Computed values

HfO2, (100)-oriented slab, about 9 Å thick, with Ti for the outermost Hf; LDA; electron affinity χ: 4.9 eV
AlGaO3 in R3m, ultrathin sheet, 1 layer; r2SCAN+D3(BJ) (remark: doubtful); electron affinity χ: 6.9 eV
ordered Sn0.25Si0.75(100) slab in Pmn2_1, 10.1 Å film, hydrogen-capped; HSE06@PBE; electron affinity χ: 3.4 eV
O4TaY(100) slab in P2_1, 5.1 Å film; GGA-PBEsol; electron affinity χ: 3.8 eV